## Nb2TiVSi4 in Pmm2, orthorhombic, +2.4% strain applied along the [100] axis
DFT-PBE results
density of states within about 0.2 eV of the Fermi level: 0.542 states/eV per atom

## GeZr2O6 in C2, monoclinic, +1.5% strain along the [001] axis, no transverse cell relaxation
mBJ results
computed band gap: 6.04 eV